Computed values

formula & system & theory & result \\
\hline
transition state no. 3 for the aqueous cleavage of the Sc-O bond in the Sc(OH)$_2$(H$_2$O)-OSc(OH)$_2$(H$_2$O) cluster model of Sc$_2$O$_3$ by H$_2$O$_2$ (O-O bond not cleaved) & 3 further explicit waters, etchant at 1 mol/L, a path on which the metal first binds the new group; at this point: Sc-O breaks & B3LYP-D4/C-PCM & Sc–O(leaving group) distance 3.010 Å; imag. freq. (abs. value) 87 cm-1 \\
the transition state in the aqueous cleavage of the Sc-O bond of ScCl2(H2O)-OSc(OH)2(H2O) (a cluster model of Sc2O3) by OH⁻ & 3 further explicit waters, etchant at 1 mol/L, hydrolysis; at this point: Sc-O breaks & B3LYP-D4/C-PCM & Sc–O(leaving group) distance 3.122 Å; imag. freq. (abs. value) 82 cm-1 \\
transition state of the gas-phase ligand exchange Sc(acac)3 + BH3 → ScH(acac)2 + BH2OC(CH3)(CHC(CH3)(O)) & singlet path, step 2 of 2; acac: acetylacetonate & ωB97X-D3(BJ) & scandium–oxygen distance for the bond that the reaction cleaves 2.31 Å; Mayer bond order (MBO) of the Sc–O bond cleaved during the reaction 0.18; boron–hydrogen distance for the bond that the reaction cleaves 1.97 Å; Mayer bond order (MBO) of the B–H bond cleaved during the reaction 0.26; distance between the Sc and H atoms that become bonded in the reaction 1.87 Å; Sc-H MBO (bond formed on reaction) 0.72 \\